Q: What does PBEsol give for an epsilon-Ag3Sn(100) slab (film 7.2 angstroms in thickness)?
A: The mean nearest-neighbour distance is 2.912 Å, the geometric slab thickness excluding atomic radii is 5.000 Å and the shortest interatomic contact is 2.858 Å.

Q: What does PBEsol give for In3AsP2 (space group Cmc21)?
A: The ρ is 5.068 g/cm³, the mean nearest-neighbour distance is 2.559 Å, the cell parameter a is 12.59 Å, the b lattice parameter is 7.271 Å, the c-axis lattice parameter is 6.890 Å and the average distance from In to its 4 nearest neighbors is 2.575 Å.